First-principles data

DFT-r2SCAN gives the neutral Mg(Ga) defect (site 2 of 2) in Mg3Ga2Si3N8 (P-4) (calculated in a cell of 32 atoms) a total magnetic moment per cell of 1 Bohr magnetons and a max. atomic spin moment m_s of 0.107 Bohr magnetons.
DFT-r2SCAN gives Bi substituting for Te in K2TeBr4I2 (I4/m) (1 in 4) (remark: doubtful: the moment doesn't fit the electron count, so bands are partly filled on this k-mesh) a total magnetic moment per cell of 0.751 Bohr magnetons and a max. atomic spin moment m_s of 0.093 Bohr magnetons.
DFT-PBEsol gives Nb2Sb12Te21 (R-3) (distant pair) a total magnetic moment per cell of 0.000 Bohr magnetons and a max. atomic spin moment m_s of 0.000 Bohr magnetons.
r2SCAN+rVV10 predicts that a neutral Cl-on-N antisite in VNCl4 (P-1) (36-atom cell) has a total magnetic moment per cell of 2 Bohr magnetons and a max. atomic spin moment m_s of 1.745 Bohr magnetons.
DFT-r2SCAN gives the neutral V(Sb) defect in Ga4As3Sb (I-42m) (calculated in a cell of 40 atoms) a total magnetic moment per cell of 1 Bohr magnetons and a max. atomic spin moment m_s of 0.069 Bohr magnetons.
DFT-r2SCAN gives P substituting for O (site 1 of 3) in SnGe3O8 (Cmmm) (1 in 16) a total magnetic moment per cell of 0.987 Bohr magnetons and a max. atomic spin moment m_s of 0.210 Bohr magnetons.
DFT-PBEsol gives the Bi(Si) defect in AgCuCdSiTe4 (I-4) (1 out of 5) (remark: doubtful: the moment doesn't fit the electron count, so bands are partly filled on this k-mesh) a total magnetic moment per cell of 0.625 Bohr magnetons and a max. atomic spin moment m_s of 0.046 Bohr magnetons.
DFT-r2SCAN predicts that a neutral P vacancy (site 2 of 5) in In3Ga5P8 (Amm2) (32-atom cell) has a total magnetic moment per cell of 0.937 Bohr magnetons and a max. atomic spin moment m_s of 0.099 Bohr magnetons.